DFT results

Zn3BeS4 (R3m) by evGW0 from r2SCAN → lowest direct quasiparticle bandgap at the evGW₀ level 4.38 eV